Computed values

Crystal	Symmetry	Theory	Result
Ag6InBi	Pmm2	r2SCAN meta-GGA	4d orbital population per Ag atom (occupied states) 9.8; occupied Ag 4d band center relative to the Fermi level -4.98 eV; 5s orbital population per In atom (occupied states) 1.4; occupied In 5s band center relative to the Fermi level -5.86 eV; 5p orbital population per In atom (occupied states) 2.7; occupied In 5p band center relative to the Fermi level -3.08 eV
ordered BaZn2Ga0.5Al1.5	P-4m2	r2SCAN meta-GGA	5p orbital population per Ba atom (occupied states) 6.0; occupied Ba 5p band center relative to the Fermi level -13.23 eV; 3d orbital population per Zn atom (occupied states) 10; occupied Zn 3d band center relative to the Fermi level -7.29 eV; 4s orbital population per Ga atom (occupied states) 1.5; occupied Ga 4s band center relative to the Fermi level -5.85 eV